First-principles data

At the SevenNet-l3i5 (machine-learned potential) level, LiCuSe [P6̄m2] (remark: without LO-TO splitting) shows a highest zone-center phonon of 239 cm⁻¹.